Computed values

Compound & Case & Method & Remark & Fermi level above the conduction band edge (undoped host with as many electrons in jellium) [eV] \\
\hline
wurtzite CdSe (P63mc) with an Br-for-Se substitution level of 2.78%, 4.9×10²⁰ per cm³ & regular array of uncharged dopant atoms, r2SCAN+rVV10-optimized cell of the undoped host, spin-orbit effects omitted & LAK on r2SCAN geometries & not checked against measurements & 1.017 \\